Relaxed structures from a DFT study of interstitial O near the interface of Hf0.5Zr0.5O2/SiO2 on Si(001)

They can include metastable forms and reference structures, such as a clean host or a free molecule. Learned potentials proposed many of the starting structures, and made any amorphous part.

A periodic cell (H4Hf17O131Si122Zr16), relaxed in r2SCAN:
290
Lattice="10.8885 0 0 0 10.8885 0 1.0861 -0.355 38.0228" pbc="T T T"
O 8.341 8.142 0.231
Si 9.469 9.319 0.239
Si 3.967 3.836 0.306
Si 2.04 7.104 0.356
Si 4.184 9.393 0.41
Si 7.538 1.819 0.533
O 2.581 2.937 0.494
Si 9.209 3.605 0.524
Si 7.243 6.981 0.496
Si 0.268 8.198 1.508
Si 2.868 0.094 1.552
Si 5.68 2.793 1.621
Si 8.51 0.065 1.717
Si 3.09 5.549 1.713
Si 8.363 5.394 1.823
Si 5.685 8.207 1.774
Si 10.877 2.972 1.991
Si 4.303 1.392 2.95
Si 1.644 4.219 3.048
Si 9.833 6.836 2.985
Si 1.55 9.588 2.952
Si 6.937 4.113 3.138
Si 7.075 9.608 3.054
Si 9.818 1.318 3.199
Si 4.379 6.851 3.156
Si 5.65 0.05 4.382
Si 2.971 2.761 4.364
Si 0.238 5.518 4.441
Si 2.933 8.25 4.376
Si 8.446 8.198 4.372
Si 0.306 -0.014 4.496
Si 8.364 2.758 4.451
Si 5.68 5.492 4.537
Si 1.647 1.41 5.79
Si 7.01 1.376 5.784
Si 4.287 4.104 5.802
Si 9.762 4.126 5.783
Si 1.609 6.877 5.776
Si 7.096 6.862 5.804
Si 9.778 9.528 5.795
Si 4.312 9.575 5.771
Si 8.396 0.017 7.119
Si 0.246 2.756 7.136
Si 5.669 2.754 7.144
Si 2.947 5.5 7.136
Si 5.691 8.213 7.139
Si 2.983 0.05 7.17
Si 8.422 5.48 7.178
Si 0.239 8.183 7.167
Si 4.345 1.406 8.537
Si 9.746 1.387 8.482
Si 1.592 4.145 8.497
Si 7.027 4.107 8.508
Si 4.327 6.834 8.501
Si 9.776 6.837 8.548
Si 1.601 9.555 8.507
Si 7.056 9.569 8.51
Si 11.083 0.002 9.841
Si 2.981 2.811 9.848
Si 5.722 0.046 9.88
Si 8.375 2.73 9.864
Si 5.675 5.468 9.876
Si 11.125 5.466 9.897
Si 2.979 8.203 9.867
Si 8.393 8.201 9.892
Si 1.587 1.404 11.088
Si 9.709 4.106 11.212
Si 1.611 6.843 11.231
Si 7.016 6.836 11.24
Si 4.38 9.558 11.211
Si 7.053 1.381 11.301
Si 4.342 4.128 11.29
Si 9.731 9.56 11.283
Si 2.991 0.107 12.418
Si 11.083 2.675 12.453
Si 2.986 5.535 12.624
Si 8.362 5.478 12.598
Si 5.703 8.202 12.649
Si 11.132 8.192 12.595
Si 8.351 -0.018 12.715
Si 5.701 2.749 12.677
Si 1.55 4.061 13.732
Si 1.69 9.627 13.762
Si 4.301 1.331 13.952
Si 9.804 1.344 13.951
Si 9.755 6.834 13.954
Si 7.032 4.139 14.056
Si 4.274 6.94 14.066
Si 7.021 9.501 14.175
Si 2.643 2.534 15.09
Si 10.959 5.201 15.1
Si 0.575 0.197 15.185
Si 8.745 2.982 15.223
Si 3.294 8.791 15.245
Si 5.861 5.784 15.34
Si 5.113 10.419 15.264
Si 8.259 7.865 15.482
O 1.586 1.403 15.621
O 9.865 4.099 15.697
O 7.076 6.783 15.78
H 0.868 5.83 16.175
O 3.066 3.344 16.429
O 8.191 2.203 16.546
O 11.215 10.258 16.58
H 5.392 -0.033 16.663
O 5.109 5.441 16.741
O 2.499 8.661 16.702
O 8.927 8.125 16.962
Si 1.297 9.374 17.562
O 6.481 3.587 17.882
Si 7.857 2.744 18.041
Si 2.589 3.396 17.98
O 10.034 5.934 17.983
O 1.065 3.996 18.079
Si 5.311 4.674 18.147
Si 9.792 7.522 18.214
O 11.234 8.258 18.242
O 9.224 3.5 18.522
O 2.67 1.914 18.59
O 3.826 4.228 18.652
Si 10.504 4.522 18.659
O 1.986 10.275 18.71
O 7.424 1.546 19.006
O 5.935 5.596 19.317
Si 2.071 0.773 19.556
O 8.998 7.754 19.632
O 11.449 1.27 19.909
O 6.635 10.108 19.998
O 10.74 4.788 20.223
Si 7.514 0.571 20.285
O 9.113 0.272 20.435
Si 6.374 5.227 20.839
O 2.938 0.6 20.899
Si 10.374 1.037 21.071
O 7.826 4.581 21.09
Si 9.198 8.023 21.23
Hf 5.987 8.837 21.346
O 5.289 4.179 21.474
O 6.361 6.703 21.529
O 10.396 8.974 21.542
O 7.078 1.228 21.684
O 3.264 5.765 21.71
Zr 9.728 4.49 21.846
O 10.02 2.427 21.897
O 4.138 8.249 21.93
O 7.864 8.622 22.049
O 9.334 6.628 22.098
O 2.861 3.148 22.2
Si 3.896 4.372 22.244
O 1.544 7.68 22.189
O 11.013 0.292 22.363
Si 3.016 7.188 22.42
O 5.387 10.304 22.611
Hf 3.154 1.051 22.821
Zr 0.676 9.23 23.145
O 11.304 4.802 23.179
O 2.564 9.977 23.309
Zr 7.585 6.661 23.377
Hf 6.58 0.873 23.582
O 4.898 1.963 23.619
O 1.589 1.819 23.767
O 3.839 4.6 23.901
O 6.462 5.03 23.865
Hf 10.426 1.557 23.977
O 8.407 1.991 24.034
O 8.858 4.884 23.959
O 3.336 7.204 24.093
O 5.871 7.629 24.098
Hf 1.846 3.828 24.227
Zr 4.426 9.214 24.176
O 11.47 7.831 24.718
Zr 10.425 6.023 24.798
O 8.721 7.469 24.846
O 10.604 10.635 24.773
O 6.25 10.162 24.923
Hf 5.031 5.937 25.041
O 3.715 0.329 25.102
Zr 7.512 3.63 25.082
O 10.98 3.077 25.301
O 1.389 5.473 25.518
O 6.581 1.688 25.59
Zr 4.534 2.212 25.798
O 2.693 3.012 25.958
O 5.577 4.032 25.98
Hf 2.15 7.314 26.068
O 3.707 8.765 26.091
O 6.692 6.272 26.377
O 3.765 6.038 26.577
O 8.614 9.738 26.588
O 9.753 5.973 26.665
Hf 10.519 10.438 26.822
Zr 6.817 10.636 26.818
O 1.444 0.776 26.888
Hf 8.284 7.579 26.855
O 1.258 9.11 26.922
O 7.973 3.746 26.994
Zr 3.011 10.467 26.98
O 9.907 1.46 27.116
Hf 0.909 2.714 27.221
O 4.707 0.868 27.406
O 6.5 8.797 27.642
Zr 6.47 4.918 27.968
O 1.888 6.868 28.105
O 9.935 7.894 28.111
O 7.27 1.12 28.258
O 10.37 3.911 28.262
O 2.221 3.766 28.389
Hf 8.858 2.498 28.476
O 4.879 3.647 28.511
Zr 3.34 5.466 28.587
O 7.989 6.172 28.628
Hf 9.919 5.837 28.837
O 5.192 6.409 28.95
O 10.597 10.306 28.899
Zr 11.697 8.485 29.043
O 2.767 9.706 28.958
Zr 5.59 1.857 29.301
O 0.892 1.858 29.376
O 7.258 3.433 29.505
Hf 5.759 8.344 29.486
O 5.39 10.472 29.747
O 3.688 1.484 29.947
O 11.048 6.894 30.195
Hf 2.32 2.944 30.277
O 9.247 1.855 30.356
O 2.87 5.066 30.472
O 7.371 8.236 30.477
Zr 10.866 0.459 30.617
Hf 3.576 10.362 30.625
O 9.492 4.659 30.78
O 0.892 9.312 30.947
O 4.4 8.483 31.006
O 5.816 2.41 31.373
Zr 7.874 3.182 31.534
O 1.886 0.831 31.656
O 0.994 3.638 31.721
Si 10.532 4.493 31.995
O 3.479 3.308 32.148
Si 7.683 8.352 32.059
O 6.998 4.858 32.244
Hf 11.135 7.827 32.208
O 9.878 -0.038 32.289
O 2.365 7.152 32.323
O 9.137 7.762 32.306
O 7.446 9.876 32.53
Zr 2.497 5.109 32.604
O 7.855 1.616 32.733
Si 4.776 2.483 32.652
O 11.185 5.785 32.69
O 6.445 7.53 32.823
O 3.039 9.76 32.786
O 4.164 0.976 32.887
Si 8.464 0.159 33.03
Hf 3.991 7.931 33.035
Si 2.625 0.412 33.071
O 9.68 3.613 33.111
O 4.66 5.903 33.115
Si 6.307 5.902 33.229
O 5.351 3.039 34.034
O 11.168 8.684 34.007
O 1.812 0.785 34.383
O 2.288 5.286 34.538
O 7.119 5.869 34.646
O 8.549 0.029 34.653
Si 9.932 3.498 34.761
O 3.338 7.673 34.914
O 11.439 2.962 35.091
O 3.289 2.748 35.257
O 9.597 4.973 35.321
O 6.414 1.452 35.447
Si 1.866 2.038 35.446
O 8.841 2.536 35.393
O 9.196 7.521 35.364
Si 10.7 8.183 35.453
Si 7.957 1.191 35.613
Si 4.984 2.351 35.586
Si 8.444 6.098 35.556
Si 2.368 6.527 35.554
O 11.764 7.056 35.931
O 4.403 1.015 36.575
O 5.367 3.523 36.737
O 10.751 9.305 36.673
O 1.821 1.404 36.983
O 2.862 5.947 37
O 8.291 0.743 37.14
O 7.878 6.004 37.088
H 10.843 3.792 37.289
H 5.959 9.606 37.25
Si 3.293 1.186 37.722
O 4.164 7.934 37.947

A periodic cell (H4Hf17O131Si122Zr16), relaxed in r2SCAN:
290
Lattice="10.8885 0 0 0 10.8885 0 1.0861 -0.355 38.0228" pbc="T T T"
O 2.907 2.705 0.175
O 8.406 8.124 0.232
Si 4.083 3.835 0.29
Si 9.544 9.289 0.301
Si 2.083 7.035 0.367
Si 4.18 9.377 0.432
Si 1.665 1.686 0.458
Si 7.309 6.965 0.547
Si 7.573 1.791 0.598
Si 9.264 3.551 0.646
Si 0.324 8.136 1.552
Si 2.91 0.028 1.652
Si 5.736 2.779 1.668
Si 3.091 5.448 1.727
Si 8.545 0.017 1.75
Si 8.403 5.369 1.838
Si 5.704 8.177 1.756
Si 0.175 2.731 1.891
Si 4.345 1.371 3.002
Si 9.87 6.79 3.025
Si 1.602 9.511 3.024
Si 1.629 4.144 3.089
Si 4.407 6.787 3.14
Si 7.098 9.558 3.069
Si 9.846 1.28 3.233
Si 6.993 4.094 3.18
Si 5.695 0.015 4.408
Si 2.994 2.728 4.398
Si 2.981 8.171 4.409
Si 8.471 8.154 4.39
Si 8.41 2.696 4.469
Si 0.287 5.476 4.466
Si 0.322 10.816 4.519
Si 5.708 5.456 4.553
Si 1.667 1.362 5.809
Si 7.042 1.351 5.809
Si 4.313 4.072 5.824
Si 9.794 4.084 5.799
Si 1.635 6.832 5.81
Si 7.118 6.827 5.824
Si 4.346 9.532 5.786
Si 9.795 9.485 5.822
Si 8.421 -0.015 7.14
Si 3.008 0.007 7.182
Si 0.271 2.717 7.154
Si 5.693 2.719 7.162
Si 8.449 5.441 7.186
Si 2.971 5.459 7.162
Si 0.264 8.145 7.188
Si 5.721 8.181 7.16
Si 4.366 1.372 8.547
Si 9.772 1.353 8.501
Si 1.615 4.105 8.517
Si 7.052 4.074 8.521
Si 4.35 6.801 8.518
Si 1.623 9.52 8.522
Si 7.082 9.539 8.53
Si 9.797 6.798 8.562
Si 5.744 0.018 9.892
Si 11.108 -0.03 9.856
Si 8.397 2.698 9.875
Si 3.004 2.774 9.864
Si 5.7 5.436 9.888
Si 11.147 5.432 9.91
Si 3 8.171 9.88
Si 8.419 8.168 9.904
Si 1.609 1.373 11.103
Si 9.728 4.077 11.222
Si 1.631 6.813 11.242
Si 7.036 6.809 11.25
Si 4.398 9.532 11.22
Si 7.073 1.353 11.312
Si 4.364 4.097 11.3
Si 9.753 9.53 11.295
Si 3.012 0.078 12.433
Si 11.101 2.648 12.46
Si 3.007 5.507 12.63
Si 8.382 5.453 12.604
Si 11.154 8.164 12.607
Si 8.372 -0.045 12.723
Si 5.722 2.721 12.687
Si 5.72 8.178 12.651
Si 1.567 4.036 13.736
Si 1.707 9.602 13.776
Si 4.321 1.307 13.964
Si 9.82 1.322 13.958
Si 9.771 6.809 13.961
Si 7.05 4.119 14.061
Si 4.288 6.922 14.067
Si 7.035 9.479 14.177
Si 2.658 2.511 15.091
Si 10.978 5.178 15.103
Si 0.592 0.179 15.191
Si 8.763 2.967 15.221
Si 5.876 5.769 15.334
Si 3.312 8.77 15.257
Si 5.131 10.394 15.276
Si 8.268 7.845 15.476
O 1.605 1.382 15.638
O 9.887 4.077 15.714
O 7.092 6.759 15.797
H 0.886 5.806 16.18
O 3.076 3.332 16.43
O 8.2 2.196 16.55
O 11.227 10.243 16.59
H 5.414 -0.064 16.676
O 5.103 5.433 16.731
O 2.518 8.646 16.723
O 8.936 8.126 16.957
Si 1.307 9.358 17.566
O 6.49 3.6 17.887
Si 7.86 2.748 18.033
Si 2.595 3.39 17.974
O 10.032 5.929 17.979
O 1.071 3.988 18.086
Si 5.308 4.675 18.135
Si 9.796 7.52 18.203
O 11.242 8.245 18.253
O 9.226 3.495 18.537
O 2.67 1.908 18.591
Si 10.507 4.519 18.647
O 3.829 4.22 18.655
O 1.982 10.264 18.726
O 7.415 1.554 19
O 5.921 5.609 19.307
Si 2.061 0.771 19.548
O 8.995 7.753 19.622
O 11.439 1.276 19.901
O 6.623 10.119 19.989
O 10.739 4.798 20.216
Si 7.502 0.583 20.274
O 9.098 0.284 20.439
Si 6.352 5.241 20.826
O 2.92 0.611 20.901
Si 10.362 1.053 21.06
O 7.806 4.605 21.096
Si 9.184 8.036 21.214
Hf 5.967 8.847 21.324
O 5.268 4.192 21.463
O 6.331 6.716 21.52
O 10.369 9 21.539
O 7.059 1.244 21.671
O 3.243 5.786 21.696
Zr 9.715 4.51 21.822
O 10.006 2.445 21.889
O 4.114 8.272 21.923
O 7.843 8.627 22.031
O 9.325 6.646 22.093
O 2.83 3.173 22.191
Si 3.873 4.391 22.225
O 1.518 7.701 22.178
O 11.001 0.315 22.358
Si 2.99 7.209 22.404
O 5.376 10.314 22.596
Hf 3.121 1.076 22.812
Zr 11.54 9.252 23.133
O 11.283 4.836 23.168
O 2.541 9.996 23.302
Zr 7.567 6.677 23.352
Hf 6.555 0.892 23.561
O 4.874 1.985 23.596
O 1.561 1.851 23.763
O 6.437 5.052 23.844
O 3.818 4.619 23.886
Hf 10.402 1.581 23.962
O 8.382 2.01 24.02
O 8.836 4.906 23.954
O 3.312 7.224 24.078
O 5.851 7.651 24.081
Zr 4.402 9.23 24.148
Hf 1.822 3.859 24.207
O 11.445 7.854 24.707
O 10.58 -0.225 24.77
Zr 10.402 6.045 24.785
O 8.702 7.493 24.827
O 6.212 10.187 24.913
Hf 5.008 5.964 25.015
O 3.675 0.368 25.081
Zr 7.49 3.652 25.056
O 10.95 3.118 25.286
O 1.366 5.5 25.511
O 6.551 1.713 25.572
Zr 4.507 2.25 25.767
O 2.665 3.045 25.944
O 5.558 4.064 25.961
Hf 2.116 7.35 26.057
O 3.671 8.799 26.07
O 6.676 6.302 26.351
O 3.74 6.078 26.554
O 8.584 9.776 26.569
O 9.742 6.014 26.665
Zr 6.783 -0.222 26.797
Hf 8.263 7.614 26.825
Hf 10.487 10.475 26.818
O 1.408 0.821 26.885
O 1.219 9.15 26.908
Zr 2.973 10.507 26.941
O 7.961 3.777 26.965
O 9.882 1.504 27.093
Hf 0.872 2.756 27.193
O 4.67 0.906 27.38
O 6.482 8.811 27.603
Zr 6.451 4.95 27.933
O 1.85 6.905 28.098
O 9.907 7.941 28.1
O 7.241 1.16 28.228
O 10.339 3.954 28.285
O 2.191 3.781 28.371
Hf 8.833 2.529 28.454
O 4.851 3.677 28.464
Zr 3.309 5.491 28.543
O 7.963 6.213 28.616
Hf 9.891 5.889 28.829
O 5.172 6.42 28.914
O 2.695 9.758 28.93
O 10.552 10.358 28.905
Zr 11.65 8.534 29.049
Zr 5.557 1.905 29.244
O 11.726 1.888 29.401
Hf 5.759 8.345 29.441
O 7.238 3.483 29.463
O 5.373 10.491 29.679
O 3.665 1.526 29.93
O 10.992 6.95 30.207
O 9.183 1.892 30.349
Hf 2.273 2.978 30.266
O 2.832 5.108 30.424
O 7.353 8.275 30.471
Hf 3.573 10.397 30.547
Zr 10.816 0.5 30.646
O 9.445 4.677 30.882
O 4.351 8.488 30.895
O 11.701 9.382 30.962
O 5.779 2.494 31.304
Zr 7.845 3.251 31.484
O 1.872 0.91 31.683
O 0.971 3.73 31.696
O 3.419 3.367 32.135
Si 10.503 4.527 32.085
O 6.922 4.955 32.077
Si 7.624 8.42 32.058
Hf 11.071 7.905 32.241
O 9.789 0.065 32.332
O 2.271 7.272 32.326
O 9.08 7.869 32.362
Zr 2.43 5.218 32.519
O 7.356 9.951 32.502
Si 4.754 2.592 32.572
O 7.76 1.72 32.739
O 11.144 5.854 32.733
O 4.508 5.966 32.75
O 3.132 9.85 32.681
O 6.376 7.573 32.791
O 4.212 1.096 32.922
Hf 3.969 8.001 32.945
Si 8.349 0.25 33.034
Si 2.693 0.479 33.039
Si 6.112 5.927 33.023
O 9.802 3.6 33.247
O 5.387 3.294 33.896
O 11.22 8.793 34.02
O 1.971 0.685 34.433
O 2.448 5.237 34.496
O 7.844 5.411 34.53
O 8.325 0.114 34.663
O 6.419 5.764 34.651
O 3.551 7.605 34.849
Si 10.121 3.414 34.88
O 11.612 2.784 35.182
O 3.543 2.467 35.441
O 8.88 2.558 35.432
O 9.447 7.455 35.428
Si 5.154 2.802 35.45
O 10.042 4.891 35.539
Si 2.562 6.483 35.52
Si 10.892 8.231 35.485
O 6.281 1.618 35.596
Si 2.034 1.856 35.565
Si 7.886 1.289 35.68
Si 8.853 5.991 35.705
O 1.121 7.133 35.861
O 5.46 3.799 36.707
O 10.889 9.302 36.735
O 1.949 1.176 37.033
O 2.987 5.889 36.974
O 8.045 5.949 37.103
O 8.203 0.795 37.177
H 5.915 9.608 37.252
H 10.878 3.592 37.352
O 4.178 7.897 37.97

A periodic cell (H4Hf17O131Si122Zr16, charge -1, net moment 1 μB), relaxed in r2SCAN:
290
Lattice="10.8885 0 0 0 10.8885 0 1.0861 -0.355 38.0228" pbc="T T T"
O 3.081 8.271 -0.001
O 2.855 2.749 0.131
Si 9.458 9.268 0.246
Si 1.587 1.757 0.319
Si 4.056 3.826 0.328
Si 2.065 7.042 0.318
O 8.328 8.115 0.361
Si 4.163 9.412 0.431
Si 7.194 6.962 0.461
Si 7.604 1.743 0.582
Si 9.218 3.575 0.579
Si 0.279 8.13 1.523
Si 2.835 0.07 1.589
Si 5.711 2.715 1.655
Si 3.04 5.449 1.741
Si 8.539 -0.005 1.801
Si 0.125 2.751 1.844
Si 8.322 5.367 1.782
Si 5.661 8.191 1.775
Si 4.29 1.352 2.977
Si 9.808 6.776 2.971
Si 1.558 9.523 2.976
Si 1.578 4.14 3.069
Si 6.958 4.068 3.144
Si 4.357 6.796 3.135
Si 7.061 9.55 3.078
Si 9.839 1.294 3.227
Si 5.646 0.008 4.408
Si 2.956 2.725 4.388
Si 0.225 5.472 4.445
Si 8.44 8.137 4.386
Si 2.931 8.186 4.398
Si 8.38 2.696 4.463
Si 5.671 5.439 4.528
Si 0.303 10.815 4.512
Si 7.004 1.349 5.793
Si 1.641 1.355 5.805
Si 4.277 4.068 5.809
Si 9.756 4.081 5.794
Si 1.584 6.83 5.782
Si 7.081 6.808 5.808
Si 4.305 9.526 5.783
Si 9.765 9.481 5.804
Si 8.386 -0.022 7.128
Si 0.24 2.711 7.15
Si 2.93 5.458 7.145
Si 2.978 0.003 7.188
Si 5.659 2.716 7.157
Si 8.412 5.433 7.187
Si 0.228 8.142 7.182
Si 5.686 8.166 7.151
Si 9.737 1.344 8.491
Si 4.339 1.367 8.546
Si 1.585 4.1 8.507
Si 7.019 4.066 8.519
Si 4.314 6.792 8.507
Si 1.591 9.512 8.518
Si 7.049 9.527 8.518
Si 9.763 6.793 8.556
Si 5.717 0.008 9.89
Si 11.075 -0.037 9.852
Si 8.368 2.689 9.875
Si 2.974 2.77 9.862
Si 5.666 5.429 9.886
Si 11.117 5.425 9.906
Si 2.971 8.163 9.878
Si 8.386 8.16 9.903
Si 1.579 1.365 11.097
Si 9.701 4.067 11.219
Si 1.604 6.804 11.237
Si 7.006 6.799 11.247
Si 4.373 9.521 11.217
Si 7.046 1.342 11.311
Si 4.335 4.089 11.299
Si 9.724 9.521 11.29
Si 2.985 0.07 12.429
Si 11.077 2.639 12.464
Si 8.353 5.44 12.606
Si 2.981 5.5 12.632
Si 11.127 8.155 12.603
Si 8.346 -0.055 12.723
Si 5.696 2.712 12.688
Si 5.695 8.167 12.656
Si 1.545 4.028 13.737
Si 1.684 9.59 13.769
Si 4.295 1.297 13.961
Si 9.797 1.308 13.958
Si 9.748 6.798 13.955
Si 7.025 4.105 14.065
Si 4.267 6.909 14.071
Si 7.015 9.466 14.179
Si 2.638 2.506 15.101
Si 10.956 5.17 15.106
Si 0.569 0.162 15.194
Si 8.738 2.947 15.231
Si 5.853 5.753 15.35
Si 3.29 8.761 15.255
Si 5.111 10.387 15.272
Si 8.257 7.832 15.485
O 1.58 1.371 15.616
O 9.862 4.066 15.687
O 7.074 6.749 15.776
H 0.867 5.803 16.175
O 3.058 3.319 16.432
O 8.187 2.17 16.549
O 11.214 10.225 16.583
H 5.394 -0.068 16.669
O 5.092 5.42 16.742
O 2.501 8.638 16.709
O 8.933 8.106 16.949
Si 1.298 9.35 17.577
O 6.481 3.576 17.853
Si 7.851 2.727 18.047
Si 2.582 3.374 17.99
O 10.024 5.911 17.963
O 1.06 3.98 18.069
Si 5.311 4.656 18.154
Si 9.789 7.499 18.213
O 11.239 8.222 18.232
O 9.225 3.48 18.506
O 2.656 1.888 18.584
O 3.825 4.202 18.65
Si 10.499 4.508 18.665
O 1.984 10.258 18.711
O 7.4 1.532 18.998
O 5.945 5.583 19.304
Si 2.069 0.754 19.575
O 8.991 7.754 19.612
O 11.449 1.248 19.919
O 6.631 10.094 19.992
O 10.744 4.792 20.214
Si 7.506 0.559 20.286
O 9.11 0.281 20.413
Si 6.394 5.229 20.836
O 2.947 0.582 20.9
Si 10.361 1.04 21.082
O 7.842 4.567 21.055
Si 9.206 8.037 21.214
Hf 5.985 8.836 21.364
O 5.296 4.187 21.452
O 6.397 6.716 21.496
O 10.421 8.975 21.495
O 7.077 1.224 21.675
O 3.266 5.761 21.69
O 10.027 2.445 21.88
Zr 9.735 4.499 21.858
O 4.125 8.244 21.854
O 7.886 8.646 22.04
O 9.334 6.636 22.065
O 2.877 3.141 22.175
Si 3.903 4.371 22.229
O 1.538 7.668 22.177
O 10.968 0.289 22.38
Si 3.017 7.19 22.393
O 5.367 10.321 22.601
Hf 3.167 1.058 22.834
Zr 0.673 9.223 23.14
O 11.321 4.82 23.166
O 2.551 9.967 23.274
Zr 7.608 6.7 23.378
Hf 6.585 0.875 23.585
O 4.918 1.99 23.593
O 1.588 1.833 23.748
O 6.466 5.067 23.793
O 3.843 4.604 23.883
O 8.872 4.913 23.936
Hf 10.434 1.558 24.009
O 8.418 1.989 24.007
O 5.878 7.676 24.026
O 3.358 7.217 24.061
Hf 1.847 3.841 24.227
Zr 4.413 9.234 24.164
O 11.5 7.834 24.709
Zr 10.442 6.038 24.809
O 8.773 7.514 24.813
O 10.618 10.639 24.789
O 6.229 10.183 24.918
O 3.683 0.362 25.02
Zr 7.51 3.647 25.027
Hf 5.045 5.962 24.998
O 10.998 3.109 25.295
O 1.413 5.487 25.517
O 6.583 1.707 25.564
Zr 4.542 2.244 25.767
O 5.594 4.057 25.911
O 2.7 3.04 25.965
Hf 2.166 7.325 26.089
O 3.704 8.791 26.069
O 6.74 6.293 26.267
O 3.796 6.053 26.554
O 8.595 9.793 26.586
O 9.787 6.014 26.662
Zr 6.766 -0.23 26.835
Hf 8.299 7.63 26.828
Hf 10.499 10.47 26.849
O 1.44 0.814 26.878
O 8.03 3.785 26.894
O 1.247 9.134 26.905
Zr 2.99 10.503 26.939
O 9.937 1.51 27.105
Hf 0.923 2.752 27.242
O 4.694 0.863 27.313
O 6.488 8.759 27.534
Zr 6.505 4.946 27.898
O 1.949 6.905 28.123
O 9.959 7.951 28.084
O 7.313 1.165 28.203
O 10.39 3.962 28.257
O 4.887 3.715 28.41
O 2.23 3.768 28.447
Hf 8.871 2.555 28.467
Zr 3.394 5.444 28.578
O 7.985 6.276 28.562
Hf 9.902 5.881 28.851
O 5.233 6.402 28.895
O 2.683 9.797 28.916
O 10.584 10.36 28.915
Zr 11.7 8.532 29.042
Zr 5.649 1.934 29.259
O 0.911 1.886 29.416
O 7.318 3.592 29.361
Hf 5.795 8.342 29.398
O 5.377 10.424 29.536
O 3.737 1.524 29.934
O 11.059 6.942 30.18
O 9.218 1.886 30.349
O 7.476 8.453 30.29
Hf 2.357 2.927 30.352
O 3.044 4.99 30.504
Hf 3.625 10.401 30.511
Zr 10.848 0.513 30.644
O 9.457 4.741 30.75
O 4.351 8.48 30.843
O 11.745 9.391 30.961
O 6.078 2.2 31.106
Zr 7.749 3.17 31.521
O 0.961 3.766 31.637
O 1.946 0.938 31.681
Si 7.675 8.517 31.89
Si 10.469 4.557 31.979
O 7.005 4.932 32.186
O 9.098 7.903 32.227
Hf 11.081 7.911 32.212
O 2.333 7.288 32.27
O 9.867 0.06 32.353
O 7.407 10.025 32.397
O 3.37 3.421 32.511
Zr 2.388 5.253 32.511
O 6.384 7.66 32.494
O 11.132 5.867 32.664
O 3.237 9.894 32.651
O 7.886 1.741 32.92
Hf 4.039 7.981 32.918
Si 8.418 0.238 33.045
O 4.692 6.03 33.031
Si 2.679 0.46 33.084
O 9.713 3.655 33.125
Si 6.348 6.069 33.087
O 4.128 1.181 33.312
Si 4.098 2.743 33.772
O 11.118 8.646 34.046
O 5.47 3.45 34.203
O 1.749 0.67 34.38
O 7.168 6.35 34.45
O 2.379 5.366 34.471
O 8.374 -0.085 34.664
Si 10.05 3.507 34.757
O 3.41 7.765 34.838
O 11.6 3.032 35.004
O 3.242 2.696 35.165
Si 1.834 1.951 35.398
O 9.331 2.229 35.419
O 7.668 4.226 35.382
O 9.857 4.982 35.365
Si 8.377 5.832 35.498
Si 2.47 6.6 35.489
O 9.247 7.325 35.457
Si 10.67 8.063 35.478
Si 6.363 3.381 35.557
Si 8.198 1.131 35.693
O 6.723 1.807 35.783
O 11.898 7.114 35.971
O 10.7 9.236 36.694
O 1.856 1.33 36.923
O 5.565 3.933 36.876
O 2.994 5.957 36.921
O 7.811 6.034 37.079
O 8.449 0.585 37.206
H 10.826 3.638 37.288
H 5.916 9.621 37.254
